{"formula": "Al1 Cr1 Ga2 Ru4", "sg": "No. 123", "xc": "PBEsol+DMFT at 600 K with a fixed double counting, paramagnetic", "paramagnetic DMFT band gap [eV]": 0.0, "ratio of the DMFT effective mass to the band mass": 1.90, "coefficient of the T-linear electronic heat capacity per formula unit in DMFT [mJ/(mol K²)]": 41.1, "DMFT instantaneous local magnetic moment [μB]": 2.4, "long-time μ_loc (DMFT) [μB]": 1.50}
{"formula": "B4 Fe2 Ta1", "sg": "No. 71", "case": "double counting: fixed, kelvin: 600", "xc": "r2SCAN+DMFT at 600 K with a fixed double counting, paramagnetic", "paramagnetic DMFT band gap [eV]": 0.0}
{"formula": "Bi1 Cr1 Ti5 V1", "sg": "No. 123", "xc": "PBEsol+DMFT at 600 K with a fixed double counting, paramagnetic", "paramagnetic DMFT band gap [eV]": 0.0, "DMFT instantaneous local magnetic moment [μB]": 4.1, "long-time μ_loc (DMFT) [μB]": 3.93}
{"formula": "Al2 Co4 Sc1 Ta1", "sg": "No. 123", "case": "double counting: fixed, bands: r2scan, kelvin: 600", "xc": "r2SCAN+DMFT at 600 K with a fixed double counting, paramagnetic", "paramagnetic DMFT band gap [eV]": 0.0, "largest PM-state long-lived site magnetic moment along one axis calculated with DMFT [μB]": 0.35, "maximum DMFT instantaneous local moment √⟨m_z²⟩ [μB]": 1.39}
{"formula": "Al1 C4 Ti8", "sg": "No. 87", "xc": "r2SCAN+DMFT at 600 K with a fixed double counting, paramagnetic", "paramagnetic DMFT band gap [eV]": 0.0, "ratio of the DMFT effective mass to the band mass": 1.13, "maximum DMFT instantaneous local moment √⟨m_z²⟩ [μB]": 1.56, "largest PM-state long-lived site magnetic moment along one axis calculated with DMFT [μB]": 0.08}
{"formula": "Ti4Mo2Fe7", "sg": "R-3m", "case": "double counting: fixed, bands: pbesol, kelvin: 600", "xc": "PBEsol+DMFT at 600 K with a fixed double counting, paramagnetic", "paramagnetic DMFT band gap [eV]": 0.0, "ratio of the DMFT effective mass to the band mass": 1.89, "coefficient of the T-linear electronic heat capacity per formula unit in DMFT [mJ/(mol K²)]": 115.6, "largest PM-state long-lived site magnetic moment along one axis calculated with DMFT [μB]": 0.81, "maximum DMFT instantaneous local moment √⟨m_z²⟩ [μB]": 1.97}
{"formula": "Co1 Ni2 S6", "sg": "No. 61", "case": "double counting: fixed, bands: r2scan, kelvin: 600", "xc": "r2SCAN+DMFT at 600 K with a fixed double counting, paramagnetic", "paramagnetic DMFT band gap [eV]": 0.0}
{"formula": "Ba1 La1 Nb1 O6 Ti1", "sg": "No. 215", "case": "double counting: following, bands: r2scan, kelvin: 600", "xc": "r2SCAN+DMFT at 600 K, paramagnetic", "paramagnetic DMFT band gap [eV]": 0.0, "ratio of the DMFT effective mass to the band mass": 1.30, "coefficient of the T-linear electronic heat capacity per formula unit in DMFT [mJ/(mol K²)]": 11.7, "largest PM-state long-lived site magnetic moment along one axis calculated with DMFT [μB]": 0.30, "maximum DMFT instantaneous local moment √⟨m_z²⟩ [μB]": 1.53}
{"formula": "Hf1 Pt6 V1", "sg": "No. 225", "case": "double counting: fixed, bands: r2scan, kelvin: 600", "xc": "r2SCAN+DMFT at 600 K with a fixed double counting, paramagnetic", "paramagnetic DMFT band gap [eV]": 0.0, "largest PM-state long-lived site magnetic moment along one axis calculated with DMFT [μB]": 1.28, "maximum DMFT instantaneous local moment √⟨m_z²⟩ [μB]": 2.16}
{"formula": "La2Mo2O7", "sg": "Fd-3m", "case": "double counting: following, bands: r2scan, kelvin: 600", "xc": "r2SCAN+DMFT at 600 K, paramagnetic", "paramagnetic DMFT band gap [eV]": 0.0, "largest PM-state long-lived site magnetic moment along one axis calculated with DMFT [μB]": 1.72, "maximum DMFT instantaneous local moment √⟨m_z²⟩ [μB]": 2.16}
{"formula": "Mn3B", "sg": "P42/n", "case": "double counting: fixed, bands: pbesol, kelvin: 600", "xc": "PBEsol+DMFT at 600 K with a fixed double counting, paramagnetic", "paramagnetic DMFT band gap [eV]": 0.0, "ratio of the DMFT effective mass to the band mass": 2.53, "coefficient of the T-linear electronic heat capacity per formula unit in DMFT [mJ/(mol K²)]": 36.9, "long-time μ_loc (DMFT) [μB]": 1.28, "maximum DMFT instantaneous local moment √⟨m_z²⟩ [μB]": 2.40}
{"formula": "Fe2 Ge3 Li1 Rh4 Ti2", "sg": "No. 164", "case": "double counting: fixed, bands: pbesol, kelvin: 600", "xc": "PBEsol+DMFT at 600 K with a fixed double counting, paramagnetic", "paramagnetic DMFT band gap [eV]": 0.0, "ratio of the DMFT effective mass to the band mass": 1.30, "coefficient of the T-linear electronic heat capacity per formula unit in DMFT [mJ/(mol K²)]": 16.3, "largest PM-state long-lived site magnetic moment along one axis calculated with DMFT [μB]": 0.32, "maximum DMFT instantaneous local moment √⟨m_z²⟩ [μB]": 1.71}
{"formula": "Ga1 Ni1", "sg": "No. 191", "case": "double counting: fixed, bands: r2scan, kelvin: 600", "xc": "r2SCAN+DMFT at 600 K with a fixed double counting, paramagnetic", "paramagnetic DMFT band gap [eV]": 0.0, "ratio of the DMFT effective mass to the band mass": 1.23, "coefficient of the T-linear electronic heat capacity per formula unit in DMFT [mJ/(mol K²)]": 2.1, "largest PM-state long-lived site magnetic moment along one axis calculated with DMFT [μB]": 0.05, "maximum DMFT instantaneous local moment √⟨m_z²⟩ [μB]": 1.00}
{"formula": "Mn1 Nb4 Te4", "sg": "No. 72", "case": "double counting: fixed, bands: pbesol, kelvin: 600", "xc": "PBEsol+DMFT at 600 K with a fixed double counting, paramagnetic", "paramagnetic DMFT band gap [eV]": 0.0, "ratio of the DMFT effective mass to the band mass": 1.53, "coefficient of the T-linear electronic heat capacity per formula unit in DMFT [mJ/(mol K²)]": 26.6, "largest PM-state long-lived site magnetic moment along one axis calculated with DMFT [μB]": 0.93, "maximum DMFT instantaneous local moment √⟨m_z²⟩ [μB]": 2.18}
{"formula": "Ca4 Li1 N4 Ni3", "sg": "No. 49", "case": "double counting: fixed, bands: r2scan, kelvin: 600", "xc": "r2SCAN+DMFT at 600 K with a fixed double counting, paramagnetic", "paramagnetic DMFT band gap [eV]": 0.0, "largest PM-state long-lived site magnetic moment along one axis calculated with DMFT [μB]": 0.44, "maximum DMFT instantaneous local moment √⟨m_z²⟩ [μB]": 1.07}
{"formula": "Be6 Cr1 Mn2 Nb4", "sg": "No. 166", "case": "double counting: fixed, bands: r2scan, kelvin: 600", "xc": "r2SCAN+DMFT at 600 K with a fixed double counting, paramagnetic", "paramagnetic DMFT band gap [eV]": 0.0, "largest PM-state long-lived site magnetic moment along one axis calculated with DMFT [μB]": 2.00, "maximum DMFT instantaneous local moment √⟨m_z²⟩ [μB]": 2.66}